First-principles data

Q: What does RPBE on r²SCAN geometries give for one impact of a neutral 75 eV Ar atom on free monolayer of h-BN (incident along the normal, aimed at a point 0.1 Å from the highest B atom, on a line that passes 0.10 Å from B at the top and 1.38 Å from N at the top, slab at 0 K, at the moment of the greatest force on the projectile) (remark: not checked against measurements; one trajectory, not a mean)?
A: The E_pot − E_pot(slab at rest, projectile at ∞) is 30.38 eV.

Task: estimate the HSE06 hybrid DFT result for the vacancy-Si pair (V_Ga–Si_Ga) in wurtzite GaN in P6_3mc (charge +1, spin 3/2, about C1 symmetry, nucleus: N with 3 Ga at 1.93 to 1.94 Å, with the most spin) (remark: a state with opposed spins is lower; the ground state is unsure).
Answer: principal component of A(¹⁴N) with the smallest absolute value -1.55 MHz, nitrogen-14 hyperfine interaction tensor eigenvalue with the middle absolute value -1.59 MHz, ¹⁴N hyperfine A-tensor eigenvalue with the largest absolute value 37.5 MHz and core-polarization contribution to the ¹⁴N isotropic hyperfine coupling constant -13.3 MHz

Task: estimate the r2SCAN meta-GGA result for the vacancy-W pair (V_Hf–W_Hf) in baddeleyite-type HfO2 (most stable geometry for each charge state) (remark: not checked against measurements).
Answer: (2−/3−) charge transition level above the VBM 3.29 eV, rate of change with pressure of E_T − E_V for the (-2/-3) level 15 meV/GPa and linear pressure coefficient of E_CBM − ε(-2/-3) -10 meV/GPa

Q: What does r2SCAN meta-GGA give for Al in Fm-3m (under a constant hydrostatic pressure of 4 GPa, in shear on (111) along [11-2], other stresses relaxed, stress and strain counted from the hydrostatic state) (remark: past the first instability in r2SCAN)?
A: The true shear stress at a shear strain of 17.5% is 4.70 GPa, the true shear stress at a shear strain of 21% is 4.64 GPa and the true shear stress at a shear strain of 24.5% is 4.09 GPa.

Task: estimate the PBEsol ΔSCF on r²SCAN+rVV10 geometries result for an S atom (bonded to 2 H, and to 2 Ni of the surface) of intact adsorbed H2S on clean NiSi(010) (Pnma setting, b the shortest axis) (coverage 0.89 × 10¹⁴ cm⁻²) (remark: its lab check passed, but had no case like this; the thin slab distorts; the surface is metastable, as it has a lower form; at best metastable, as a reacted form is lower; a bond of the surface opens).
Answer: E_B(S 2p3/2) (E_F = 0, calibrated to one experimental line) 164.32 eV

Task: estimate the r²SCAN+rVV10 result for a Si atom (in H3NSi3; bonded to H and N, and to 3 Ru of the surface) of reacted trisilylamine (split into H6NSi3 (on Ru) and 3 × H (on Ru)) on adsorbate-free Ru (0001) facet (coverage 0.99 × 10¹⁴ cm⁻²) (remark: other products may be lower).
Answer: d(Si–H) 1.49 Å, d(Si–N) 1.82 Å, shortest Si–Ru bond length to the surface 2.36 Å, maximum Si–Ru bond distance to the substrate 2.65 Å and height z (z = 0 at the top heavy atom of the adsorbate-free surface) 1.9 Å

Q: What does r²SCAN+rVV10 give for the reaction Si-O + HF → Si-F + H-O of one molecule with one Si-O bond in amorphous SiOₓ with x = 1.75 (modelled as Si40O70) (at one 1.62 Å bond picked as typical, with the attacked Si bonded to 4 O, and the leaving O to 2 Si at an angle of 125° to the bond) (remark: this method missed its lab check on reaction energies; the glass is a bond-switching model; the attacked bond doesn't fully break)?
A: The overall reaction energy from the free gas molecule and guest-free glass to the product (negative if downhill) is 0.24 eV.

Q: What does rev-vdW-DF2 give for cyclo-CH2CH2CH2CHCH2CH2CHCH_ads at the Ir(111) surface?
A: The nearest-neighbour C_ads–Ir_surf distance is 2.14 Å and the r_max(C–C), adsorbate-internal bonds is 1.53 Å.